First-principles data

reaction Ru(Me-amd)2(CO)2* + O* → Ru(CH3NC(CH3)NCH2)(Me-amd)(CO)2* + OH* on Ru(0001), Me-amd: N,N'-dimethylacetamidinate by RPBE//rev-vdW-DF2 -> barrier height from the separately adsorbed reactants 1.70 eV